r2SCAN+rVV10 predicts that Na2CrSbTe4 (P2/m) has a nearest neighbours (Cr–Te) of 2.81 Å, a nearest neighbours (Sb–Te) of 3.02 Å and a nearest neighbours (Na–Te) of 3.12 Å. r²SCAN predicts that Sr₄Ag₃Al (Pmm2, No. 25) has a nearest neighbours (Ag–Al) of 2.74 Å, a nearest neighbours (Ag–Ag) of 2.86 Å, a nearest neighbours (Sr–Ag) of 3.27 Å and a nearest neighbours (Sr–Al) of 3.34 Å. r2SCAN+rVV10 predicts that C₉H₁₁AlN₂ (C2/m, No. 12) has a nearest neighbours (H–C) of 1.08 Å, a nearest neighbours (N–C) of 1.33 Å, a nearest neighbours (C–C) of 1.38 Å and a nearest neighbours (N–Al) of 1.91 Å. r²SCAN predicts that Sr2Zn3Al5 (Ibam) has a nearest neighbours (Zn–Al) of 2.58 Å and a nearest neighbours (Sr–Zn) of 3.28 Å.